Simulation summary

With PBE, we obtain for Hf₆Ni₇Ga₈Al₈ (space group Fm3̄m) a cell volume per atom of 15.1 Å³/atom. Calculations on Pb₃Zn₂SeTe₄ (space group C2/m) (uniaxial strain ∥ [100]: +0.8%) with PBEsol yield a cell volume per atom of 30.0 Å³/atom.